Sr$_3$Mn$_2$O$_7$ [I4/mmm, No. 139], neutral O vacancy defect (site 2 of 3), 48 atoms per supercell, pure elements as reference
functional: r2SCAN+rVV10
remark: not the ground state; doubtful: it includes the strain energy of another functional's geometry
formation enthalpy: 3.26 eV

Ta$_2$WMo$_5$N$_8$ [P3m1, No. 156]
functional: r2SCAN+SOC
remark: doubtful: it includes the strain energy of another functional's geometry
formation energy per atom: -0.59 eV atom⁻¹